First-principles data

Task: estimate the HISS result for the (100) surface of BaAg2BSe4 (I-42m) (10.2 Å film).
Answer: work function 5.68 eV